Mg<sub>3</sub>Ir<sub>2</sub>RhIn<sub>3</sub> in P-62m, (10-10) slab, 19.9 Å film
functional: SCAN+rVV10
WF: 4.26 eV

Pd<sub>2</sub>B in Pnnm, (010) slab, 5.1 Å film
functional: PBEsol
WF: 4.80 eV

CaNbIr<sub>2</sub>Al in I-4m2, (100) slab, 8.3 Å film
functional: r²SCAN+rVV10
WF: 3.88 eV

Ir2Cu3Al3 in P3m1, (11-20) surface, 4.2 Å film
functional: r2SCAN
WF: 4.57 eV

VNi in P4/nmm, (110) slab, 10.4 Å film
functional: PBEsol
WF: 4.80 eV

HfGa2 in Cmmm, (100) surface, 3.9 Å film
functional: PBEsol
WF: 4.14 eV

IrBiO<sub>4</sub> in P2<sub>1</sub>/c, (001) slab, 7.3 Å film
functional: PBEsol
WF: 5.22 eV

Au2SiTe4 in I-42m, (101) surface, 5.2 Å film
functional: r²SCAN+SOC
WF: 5.33 eV